Computed values

RPBE run on aluminum nitride (AlN) (F-43m), (110) surface plane, 7.7 Å slab finished: surface energy = 2.28 J/m²
PET-MAD-S 1.6 (machine-learned potential) run on bcc gold (001), 8.3 Å slab finished: surface energy = 1.23 J/m² [lab value: Au (Fm-3m): mean surface energy 1.35 J/m² (solid-vapor)]
PBE run on SrMgSeTe (11-20) (R3m), 8.7 Å slab finished: surface energy = 0.41 J/m²
PET-OMAD-S (machine-learned potential) run on HfZr2CN2 (010) (Imm2), 4.6 Å slab finished: surface energy = 1.58 J/m²
PBEsol+D3(BJ) run on wurtzite cadmium selenide (11-20), 8.6 Å slab (remark: doubtful: it includes the strain energy of another functional's geometry) finished: surface energy = 0.56 J/m²
LDA (VWN) run on L12 Pd3Fe (111) (Pm-3m), 11.2 Å slab (remark: doubtful: it includes the strain energy of another functional's geometry) finished: surface energy = 1.94 J/m²
SevenNet-0 (machine-learned potential) run on hcp silver (0001) (P6_3/mmc), 9.6 Å slab finished: surface energy = 0.73 J/m² [lab value: Ag (Fm-3m): mean surface energy 1.14 J/m² (crystal-vapour)]
PET-MAD-S 1.6 (machine-learned potential) run on α′-Ag3In (111) (Pm-3m), 4.9 Å slab finished: surface energy = 0.71 J/m²
r²SCAN run on alpha-Zr (P63/mmc), (10-11) surface, 12.1 Å film (remark: doubtful: it includes the strain energy of another functional's geometry) finished: surface energy = 1.72 J/m² [lab value: Zr (α (hcp), P63/mmc): mean surface energy 1.9 J/m²]
PBE run on BiCuSeO (100) (P4/nmm), 4.0 Å slab finished: surface energy = 0.32 J/m²
EAM (force field) run on D0a TaNi3 (100), 8.5 Å slab finished: surface energy = 2.09 J/m²
r²SCAN run on rock salt gallium nitride (001), 6.3 Å slab (remark: doubtful: it includes the strain energy of another functional's geometry) finished: surface energy = 1.11 J/m²
PBEsol run on Au3In (100) (I4/mmm), 6.2 Å slab finished: surface energy = 1.01 J/m²
PBE+D3 run on ZnHgSTe (P3m1), (11-20) surface, 4.3 Å film (remark: doubtful: it includes the strain energy of another functional's geometry) finished: surface energy = 0.36 J/m²
PBE run on SrLaBi (I4/mmm), (100) surface, 4.9 Å film finished: surface energy = 0.62 J/m²
PBE run on ScHf3 (0001) (P6_3/mmc), 5.0 Å slab finished: surface energy = 1.54 J/m²
PBE+D4 run on Ca2GaSb (010) (Amm2), 9.2 Å slab (remark: doubtful: it includes the strain energy of another functional's geometry) finished: surface energy = 0.86 J/m²
PBEsol run on CuAl2SiN4 (11-20) (P-6m2), 6.3 Å slab finished: surface energy = 1.83 J/m²
LDA run on RhCo (11-20) (P-6m2), 9.2 Å slab (remark: doubtful: it includes the strain energy of another functional's geometry) finished: surface energy = 2.94 J/m²
PBE run on PdNiAl3 (11-20) (P3m1), 4.1 Å slab (remark: doubtful: it includes the strain energy of another functional's geometry) finished: surface energy = 1.58 J/m²
SevenNet-l3i5 (machine-learned potential) run on ScNbC2 (R-3m), (10-10) surface, 3.7 Å film finished: surface energy = 2.40 J/m²
r²SCAN run on Ti2VN3 (001) (I4/mmm), 6.3 Å slab finished: surface energy = 1.21 J/m²
PBEsol run on TaTiC2 (110) (P4/mmm), 11.0 Å slab (remark: doubtful: it includes the strain energy of another functional's geometry) finished: surface energy = 1.86 J/m²
PET-OMAD-S (machine-learned potential) run on Li3YBi2 (10-10) (P-3m1), 12.1 Å slab finished: surface energy = 0.85 J/m²